First-principles data

cubic Na2TlIn (space group F-43m, #216) by PBE -> density of states within about 0.2 eV of the Fermi energy 0.324 states/eV per atom, mean Fermi speed 6.988 10⁵ m/s, VRH shear modulus G 6.83 GPa, E_Hill 18.38 GPa, elastic stiffness coefficient c11 22.46 GPa, elastic stiffness coefficient c12 18.55 GPa